First-principles data

PBEsol run on InBi2 (space group P6/mmm, #191), uniaxial strain ε = +0.8% along [1-100] finished: density of states within about 0.2 eV of the Fermi level = 0.508 states/eV per atom, energy relative to the unstrained cell = 0.113 meV/atom, uniaxial stress, positive in tension = 0.112 GPa
r2SCAN run on Mg4Au3Sn (space group R-3m, #166), at the lattice parameters of Mg4Au3Ga finished: density of states within about 0.2 eV of the Fermi level = 0.264 states/eV per atom
r2SCAN-L run on VMnCo6 (space group P-6m2) finished: density of states within about 0.2 eV of the Fermi level = 1.284 states/eV per atom
SOGGA run on TaCo2Ni (space group I-4m2, #119), +1.5% shear deformation between [100] and [001] finished: density of states within about 0.2 eV of the Fermi level = 0.855 states/eV per atom, mean Fermi velocity = 2.270 10⁵ m/s, spin polarisation near the Fermi level = -50.02 %, largest spin moment on one atom = 0.960 μB
HSE06 run on PtSn4 (space group Ccce, #68) finished: density of states within about 0.2 eV of the Fermi level = 0.241 states/eV per atom
HSE06 run on fluorite-type PtSn2, (111) plane strained biaxially by +0.75% finished: density of states within about 0.2 eV of the Fermi level = 0.275 states/eV per atom, mean Fermi velocity = 10.52 10⁵ m/s, energy relative to the unstrained cell = 1.196 meV/atom, mean in-plane stress, positive in tension = 1.136 GPa
r2SCAN-L run on LuNiPb (space group P6_3mc, #186) finished: density of states within about 0.2 eV of the Fermi level = 0.742 states/eV per atom
r2SCAN run on Pu2Au2In (space group P4/mbm, #127) (remark: not the ground state) finished: density of states within about 0.2 eV of the Fermi level = 1.269 states/eV per atom, spin polarisation near the Fermi level = 60.03 %, largest spin moment on one atom = 5.029 μB
MS-B86bl run on Nb6FeBi2 (space group P-62m, #189), (11-20) plane strained biaxially by -3% finished: density of states within about 0.2 eV of the Fermi level = 0.728 states/eV per atom
r2SCAN run on CrNbO3 (space group R-3c, #167) finished: density of states within about 0.2 eV of the Fermi level = 0.457 states/eV per atom, spin polarisation near the Fermi level = 92.34 %, largest spin moment on one atom = 3.982 μB
HSE06 run on Fe2Pd2Ni5 (space group C2/m), +3% biaxial strain in the (010) plane, other dimensions held finished: density of states within about 0.2 eV of the Fermi level = 0.345 states/eV per atom, spin polarisation near the Fermi level = -39.19 %, largest spin moment on one atom = 3.515 μB
HSE06 run on Sr4CaZn (space group P4/mmm, #123) finished: density of states within about 0.2 eV of the Fermi level = 0.998 states/eV per atom